* strontium platinum arsenide (SrPtAs$_2$) in P2$_1$/c, no. 14: DFT (r2SCAN) incompressibility 67 GPa
* Cs$_3$BaBiZrTe$_3$ in P2$_1$/c, no. 14: DFT (r2SCAN) calculated density 4.33 g/cm3, energy relative to competing phases 98 meV/atom, cohesive energy per atom 3.29 eV per atom
* InZn2PSe2 in R3m: DD-r²SCANH with spin-orbit coupling calculated bandgap 2.06 eV
* AlMoO$_2$(OH)$_2$ in P2$_1$, no. 4: r²SCAN+U calculated density 4.74 g/cm3, energy relative to competing phases 39 meV/atom
* cobalt manganese nitride (Co$_3$Mn$_{10}$N$_{13}$) in C2/m, no. 12: DFT (r2SCAN) shear modulus G 132 GPa, tensile modulus 334 GPa
* dysprosium indate in R$\bar{3}$, no. 148: DFT (r2SCAN) incompressibility 163 GPa
* actinium mononitride in P6$_3$mc, no. 186: r²SCAN, of the electrons alone, at long wavelengths refractive index anisotropy (Δn) 0.031, index of refraction (n) 2.513
* scandium titanium nitride (Sc$_{17}$Ti$_{18}$N$_{36}$) in I$\bar{4}$m2, no. 119: DFT (PBEsol) calculated density 4.89 g/cm3, energy relative to competing phases 38 meV/atom, N(E$_F$) 0.27 per eV per atom
* EuDy$_2$Ta$_2$WN$_6$ in Cmcm, no. 63: DFT (r2SCAN) shear modulus G 162 GPa, tensile modulus 402 GPa
* SrNd$_2$B$_{15}$H$_2$ in I4/mmm, no. 139: DFT (r2SCAN) width of the transparency window above the lowest plasmon 0.72 eV, hyperbolic bandwidth 0.36 eV, C* 23, L* value 42, CIELAB red–green component -6, CIE 1976 colour parameter b* -22
* dilithium tetrafluoroberyllate in Cmcm, no. 63: DFT (r2SCAN) shear modulus G 32 GPa, tensile modulus 83 GPa
* Li3Y4MgSn4Bi4 in P-42m: r²SCAN+rVV10 hyperbolic bandwidth 0.12 eV, C* 1, L* value 70, CIELAB red–green component -1, CIE 1976 colour parameter b* -1, minimum plasma energy over polarizations 1.57 eV
* ZrGe$_2$O$_6$ in P$\bar{3}$1m, no. 162: DFT (r2SCAN) incompressibility 236 GPa
* BiSbC$_3$H$_6$Te$_2$Cl$_2$ in Pm, no. 6: rev-vdW-DF2 net magnetization 0.00 μB per atom
* CsHo2Te3 in R3m: anisotropic Eliashberg theory in r²SCAN T$_c$ (anisotropic Eliashberg, r2SCAN) 0.0 K
* potassium silver vanadium selenide (K$_2$AgVSe$_4$) in Fddd, no. 70: r²SCAN+rVV10 calculated density 4.01 g/cm3, energy relative to competing phases 38 meV/atom, cohesive energy per atom 3.55 eV per atom